Computed values

| Formula | Symmetry | Case | Theory | Remark | Result |
|---|---|---|---|---|---|
| TiO2 with a rutile-type crystal structure | - | (110) film strained 50% of the way to the lattice of RhO2, space group Ima2, the ideal rutile cell's axes a ≤ b | PBEsol on r2SCAN+rVV10 geometries | this method missed its lab check | ε_∞ along a 7.55; optical dielectric constant along the b axis 7.55; ε^∞_cc 8.82 |
| the product complex of the gas-phase ligand exchange IrCl(CO)3 + AlH3 → IrH(CO)3 + AlH2Cl | - | singlet | ωB97X-D3(BJ) | - | d(Al–Cl) for the bond formed by the reaction 2.10 angstrom; aluminum-chlorine bond order from Mayer analysis for the bond that the reaction forms 1.16 |
| 4H-SiC | - | Ti_Si-O_i associate, 4H polytype, charge 0, Cs symmetry, local vibrational mode: the 2nd highest of 2, in a phonon gap | r2SCAN | its lab check passed, but had no case like this; the structure may be metastable in r2SCAN | change in harmonic vibrational frequency upon ¹⁸O labeling of the ¹⁶O atom of the defect -6.8 cm⁻¹; ¹²C→¹³C isotope shift of the harmonic frequency for one C atom 1.40 Å from the defect's O -11.1 cm⁻¹ |
| acid hydrolysis of the Ga–P bond in the GaP cluster model Ga(OH)2(H2O)-PH2 by aqueous H3O⁺ | - | 1 further explicit water, etchant at 1 mol/L, hydrolysis | DLPNO-CCSD(T)/CBS//B3LYP-D4 plus ωB97M-V/SMD solvation | this method missed its lab check; the change with temperature is unreliable; the metal has fewer neighbors than in many solids, so may react far more easily than its film; the metal may hold too few waters; with so few waters the separated reactants lie too high, so the etchant seems too reactive; ωB97M-V's barriers on metals are below measured ones | log10 of the Eyring rate constant per bond (s⁻¹) at 80 °C and 1 M etchant 3.7; log10 of the Eyring rate constant per bond (s⁻¹) at 160 °C and 1 M etchant 5.5 |
| gas-phase dissociative ionization e⁻ + GaF3(SMe2) → GaF3 + Me2S⁺ + 2 e⁻ | - | - | ωB97M-V//ωB97X-D3(BJ) | not checked against measurements | 0 K thermochemical limit for the reaction 9.89 eV |
| STHs (O-O peroxide defect, q = +2) in a-Ga-Zn-O (Ga/Zn = 2/1) | - | on atoms within a few angstroms of one oxygen site at the valence band top, originally bonded to zinc atoms at 1.86, 1.87 and 1.90 Å | HISS | a learned potential made the glass; not checked against measurements, and a related check on crystals missed; one site in one model | (+2/0) charge transition level below the CBM 2.89 eV; (+2/0) charge transition level above the VBM 0.91 eV |
| Zn in place of one Ti atom 4.0 Å below the Al-terminated Al3Ti(110) surface | - | - | BEEF-vdW on rescaled rev-vdW-DF2 geometries | the same calculation in rev-vdW-DF2 missed its lab check on pure metals | E_sub (Zn replacing Ti, solid Zn and Ti as references) 1.76 eV |
| rock-salt ZnO doped with 4.17 at.% Sr (cation basis) | - | relaxed lattice parameters and positions (zero stress), one Zn46Sr2O48 SQS, no configurational averaging | r2SCAN+rVV10 | - | ECN(Zn) 5.9; mean interatomic distance from Zn to its bonded neighbors 2.133 angstrom; ECN(Sr) 6.0; mean interatomic distance from Sr to its bonded neighbors 2.349 angstrom; ECN(O) 5.8; mean interatomic distance from O to its bonded neighbors 2.138 angstrom |
| isolated slab with 8 metal-atom layers built from bulk P21/c HfO2 in the (110) orientation | - | 5 H2O adsorbed on each surface per 38 Å² cell | r2SCAN on r2SCAN+rVV10 geometries | not checked against measurements | E_form from bulk monoclinic P21/c and free molecular H2O at 0 K -253.9 meV per cation |
| a-InGaZnO4 (cooling rate 270 K/ps) | - | Zn atom (bonded to 3 O; to 4 O without the defect; 2.33 Å from the defect) at an O vacancy (charge +2; the missing O was bonded to 1 In, 1 Ga and 2 Zn; nearest metals Zn at 1.6 Å, In at 2.3 Å, Zn at 2.3 Å, Ga at 2.7 Å and In at 3.4 Å) | r2SCAN | such values missed their lab check; a learned potential made the glass | ⁶⁷Zn quadrupolar coupling constant C_Q 55.6 MHz; quadrupolar asymmetry 0.40 |
| wurtzite GaN | P63mc | Fe on Ga's site next to Si on Ga's site, charge +1, C1 symmetry | HSE06 at r2SCAN's lattice | - | mean separation of the defect's silicon atom from 4 neighbouring nitrogen atoms 1.780 angstrom |
| corundum-type Ga2O3 | - | point defect Cu_Ga | DD-RSH-CAM | this method missed its lab check on levels | zero-phonon line for electron capture in charge state 0 3.35 eV; Franck–Condon shift for electron capture at charge 0 1.28 eV; average vibrational quantum for electron capture by a centre of charge 0 76 meV; lower limit on the Huang–Rhys factor for electron capture by a center of charge 0 16.9; classical electron capture barrier for charge state 0 0.83 eV; luminescence peak if a centre of charge 0 captures an electron radiatively 2.07 eV |
| an O vacancy near the interface of SiO2 on Si(001) | - | 0.0 Å into the Si from interface 1, total charge 0, reaction: Si-Si + HF → Si-F + H-Si | HSE06 | one path at one site in one model; an end point may not be fully relaxed; the path dips below its end; the reactants have a lower arrangement; not checked against measurements | energy change of the reaction (products minus reactants) -0.11 eV |
| the gas-phase reaction InHMe2 → InMe2 + H | - | - | a collision-limit estimate on CCSD(T)//PBE0-D3(BJ) | not checked against measurements | log10 of an upper bound on the high-pressure rate constant in s⁻¹ at 200 °C -16.2; log10 of an upper bound on the high-pressure rate constant in s⁻¹ at 300 °C -10.5; log10 of an upper bound on the high-pressure rate constant in s⁻¹ at 400 °C -6.4 |
| gaseous IrOBr | - | name: bromooxoiridium | ωB97X-D3(BJ) | - | ZPE correction 0.090 eV |
| single Cu adatom on Ta(110) covered by one pseudomorphic Mo layer | - | - | PBEsol | not checked against measurements; the added element's arrangement is assumed | hopping barrier along the easiest diffusion direction 0.308 eV |